Simulation summary

Y₃Sc₂InN₆ (space group Cm, no. 8) was studied in DFT (PBE) (remark: doubtful: it includes the strain energy of another functional's geometry), where its formation energy equals -1.4 eV/atom.

Within r2SCAN meta-GGA, a neutral Ti-site vacancy (V_Ti) (8-fold site) in Ti₃NiSi₄ (space group Pm, no. 6) (32-atom cell) (remark: doubtful: the average over energy may be far from the value at the Fermi level itself, and can even change the other way) is found to have a density of states within about 0.4 eV of the Fermi level of 0.517 states/eV per atom.

ordered ZnSe₀.₅S₀.₅ (space group P4̄m2, no. 115) was studied in PET-MAD-S 1.6 (machine-learned potential), where its highest zone-centre vibration of the computed cell equals 295.5 cm⁻¹ and its energy of mixing from ZnS and ZnSe in the F-43m structure equals 10.94 meV/atom.

The (110) surface of Cd3SeS2 (space group Cmc21) (12.6 Å film) was studied in DFT-LDA, where its ionization potential equals 6.0 eV.

Neutral antisite Se on the Au sublattice (Se_Au) (2-fold site) in beta-AuSe (36-atom cell) was studied in r²SCAN+D3(BJ), where its density of states within about 0.4 eV of the Fermi level equals 0.189 states/eV per atom.

Within PET-MAD-S 1.6 (machine-learned potential), the ordered W₀.₅Mo₀.₅Si₂ (110) surface (space group Cmme, no. 67) (5.9 Å film) is found to have a surface energy of 2.5 J/m2.

A substitutional Sb impurity at the Te site (Sb_Te) in CdHgSTe (space group R3m, no. 160) (1 in 7) was studied in DFT (PBE) (remark: doubtful), where its net spin moment of the cell equals 0.232 μB and its largest spin moment on one atom equals 0.095 μB.

Within PW91, Tl2BiSbTe4 (space group P-1) is found to have a calculated widest gap near the Fermi level of 0.201 eV and a calculated gap between filled and empty levels of 0.201 eV.